Li (R-3m), under +2% of biaxial strain in the (111) plane by DFT (LDA) -> electronic density of states near the Fermi level (within about 0.4 eV) 0.456 states/eV per atom
CdInO₄Sc (R3m, rhombohedral), (112̄0) surface plane, 8.7-Å-thick slab by DFT (LDA) -> electron affinity χ 4.49 eV